DFT results

Crystal, Space group, Case, Method, Remark, Result
free-standing monolayer h-BN with a Stone-Wales defect and one adsorbed Li atom, -, where the adatom comes to rest after approaching the upper face, r²SCAN+rVV10, the atom heals the defect, electrons lost by Li according to Bader charge analysis 0.18 e; Hirshfeld spin moment of Li 0.75 Bohr magnetons; total magnetization 1 Bohr magnetons; shortest Li–N distance d_min 2.43 angstrom
Li atom dissolved interstitially in amorphous GeO2, -, "charge state q = +1, arithmetic mean over cells", r2SCAN meta-GGA, a learned potential made the glass, "q_Bader(Li) at the migration saddle 0.95 e; M_tot (migration transition state) 0 Bohr magnetons; NN distance of Li (migration transition state, TS) 2.00 angstrom; strain energy of the amorphous host at the migration saddle point 0.46 eV"
Li atom dissolved interstitially in amorphous AlN, -, "charge state +1, averaged over the lowest-energy site in each cell", r2SCAN meta-GGA, a learned potential made the glass, electrons lost by Li according to Bader charge analysis 0.87 e; total magnetization 0 Bohr magnetons
"one Li atom on free-standing monolayer 1H-MoS2 with two S vacancies, one in each face and as close as they can be", -, where it lands, r²SCAN+rVV10, -, electrons lost by Li according to Bader charge analysis 0.92 e; Hirshfeld spin moment of Li 0.01 Bohr magnetons; total magnetization 1 Bohr magnetons; shortest Li–S distance d_min 2.55 angstrom; shortest Li–Mo distance d_min 2.97 angstrom
W, Im-3m, Li on W's site at the coherent twin boundary on (112), r2SCAN meta-GGA, -, QTAIM charge of Li in the site adjacent to the fault plane 0.83 e; nearest-neighbour distance of Li at the site closest to the fault plane 2.733 angstrom; QTAIM charge of Li at a site remote from the fault 0.83 e; Li nearest-neighbour distance far from the fault plane 2.753 angstrom; relaxation volume far from the fault -2.9 Å3
one Li atom on free-standing monolayer 1H-MoTe2 with O in place of one Te of the upper face, -, where it lands from above, r²SCAN+rVV10, -, electrons lost by Li according to Bader charge analysis 0.91 e; Hirshfeld spin moment of Li 0.01 Bohr magnetons; total magnetization 1 Bohr magnetons; shortest Li–O distance d_min 1.81 angstrom; shortest Li–Mo distance d_min 2.85 angstrom
"Li single atom on pristine 1H-phase NbS2 monolayer, free-standing", -, adatom at its binding site, rev-vdW-DF2, -, electrons lost by Li according to Bader charge analysis 0.90 e; Hirshfeld spin moment of Li 0.00 Bohr magnetons; total magnetization 0 Bohr magnetons; shortest Li–S distance d_min 2.41 angstrom; shortest Li–Nb distance d_min 3.06 angstrom
Li atom dissolved interstitially in amorphous Ta36Si14N50, -, "largest interstitial voids as initial sites, relaxed, arithmetic mean over sites", r2SCAN meta-GGA, a learned potential made the glass, net Bader charge on Li in the relaxed resting position 0.88 e; QTAIM atomic volume of Li at the equilibrium position 3.1 Å3; magnetic moment of Li at rest 0.0 Bohr magnetons; dNN of Li at its relaxed site 1.95 angstrom
gallium antimonide (GaSb), F-43m, "interstitial Li at the (110) antiphase boundary, defect charge of +1", r²SCAN (VASP), -, "Q_Bader(Li), lowest-energy fault site 0.9 e; distance from Li to its nearest Ga neighbour at the most energetically favourable site in the fault 2.689 angstrom; QTAIM charge of Li at a site remote from the fault 0.9 e; shortest nearest-neighbour distance d(Li–Ga) at a site remote from the fault 2.723 angstrom"
single Li impurity atom in low-density glassy SiO2, -, "charge state q = +1, arithmetic mean over cells", r2SCAN meta-GGA, the glass is a bond-switching model, "q_Bader(Li) at the migration saddle 0.93 e; M_tot (migration transition state) 0 Bohr magnetons; NN distance of Li (migration transition state, TS) 1.99 angstrom; strain energy of the amorphous host at the migration saddle point 0.64 eV"
Li atom dissolved interstitially in amorphous Si2N2O, -, "charge state q = 0, arithmetic mean over cells", r2SCAN meta-GGA, a learned potential made the glass; an electronic state is unsure; the guest binds to a flaw of the glass in some cells; charge or spin leaves the guest in some cells, Bader charge of Li in the initial-state minimum before the hop 0.92 e; total magnetisation at the starting point of the migration path 1 Bohr magnetons; dNN(Li) in the initial state of migration 1.89 angstrom; strain energy of the glass in the initial state of migration 2.40 eV
one Li atom on defect-free freestanding single-layer 1T-HfS2, -, adatom at its binding site, r²SCAN+rVV10, -, electrons lost by Li according to Bader charge analysis 0.91 e; shortest Li–S distance d_min 2.39 angstrom
α-quartz SiO2, P3221, "C on Si's site next to interstitial Li, charge +1, atom: Li with 4 O at 1.95 to 2.03 Å and 1 C at 2.50 Å, part of the defect", r2SCAN meta-GGA, -, net Bader charge on Li in the ground state 0.87 e
Li atom dissolved interstitially in amorphous Na2Si2O5, -, "charge state +1, averaged over the lowest-energy site in each cell", r2SCAN meta-GGA, a learned potential made the glass, electrons lost by Li according to Bader charge analysis 0.90 e; total magnetization 0 Bohr magnetons
ruthenium aluminide (RuAl), Pm-3m, "vacancy-mediated migration of lithium, substituting for Ru, as a complex with a vacant Ru site", r2SCAN meta-GGA, -, QTAIM (Bader) net atomic charge of Li at the saddle point 0.83 e; magnetic moment of Li at the transition state 0.0 Bohr magnetons; relaxation volume ΔV_rel at the transition state 3.9 Å3; shortest Li-Al interatomic distance at the saddle point 2.64 angstrom; shortest Li-Ru interatomic distance at the saddle point 2.88 angstrom
one Li adatom on unsupported graphene with a double vacancy whose 4 dangling bonds are each capped by one H, -, adatom at its binding site, r²SCAN+rVV10, -, electrons lost by Li according to Bader charge analysis 0.92 e; shortest Li–C distance d_min 2.19 angstrom